Calculations on beta-bismuth trifluoride(001) (7.6-Å-thick slab) with DFT-PBE yield a specific surface energy of 0.4 J/m².
Calculations on the (001) surface of Ni3Cd2Sn2 (C2/m) (9.8 Å film) with PET-OMat-S (machine-learned potential) yield a specific surface energy of 0.8 J/m².